First-principles data

At the r2SCAN+SOC level, Fr2Ni3S4 (Fmmm) shows a spin-orbit-induced spin splitting in the valence band of 0.00 meV, a linear spin-splitting coefficient for holes of 0.00 eV Å, a conduction-band spin splitting of 0.00 meV and a linear spin-splitting coefficient of the conduction band of 0.00 eV Å.

According to r2SCAN+SOC, Ba2F8Po (Imm2) has a spin-orbit-induced spin splitting in the valence band of 7 meV, a conduction-band spin splitting of 20 meV and a linear spin-splitting coefficient of the conduction band of 0.23 eV Å.